{"compound": "Rb2PbPdF6", "space_group": "No. 225", "method": "DFT (r2SCAN)", "computed minimum direct energy gap [eV]": 1.79}
{"compound": "SbClF8", "space_group": "No. 2", "method": "r2SCAN+rVV10", "net spin moment [μ_B/atom]": 0.00}
{"compound": "LiAuIn2Te4", "space_group": "I-4", "method": "DFT (r2SCAN)", "computed bandgap [eV]": 0.80}
{"compound": "NbVC2", "space_group": "No. 141", "method": "DFT (r2SCAN)", "E_f [eV/atom]": -0.52}
{"compound": "Ag3AsO4 (trisilver arsenate)", "space_group": "No. 218", "method": "DFT (r2SCAN)", "calculated density [g cm⁻³]": 6.63, "observed": "density = 6.657 g/cm³ (298 K)"}
{"compound": "BaB2O3F2", "space_group": "No. 157", "method": "DD-r2SCANH with spin-orbit coupling", "computed bandgap [eV]": 11.27}
{"compound": "YGeI", "space_group": "No. 164", "method": "r2SCAN+rVV10", "E_f [eV/atom]": -1.12}
{"compound": "RhTe6Cl3", "space_group": "No. 167", "method": "r2SCAN+D4", "computed bandgap [eV]": 1.34}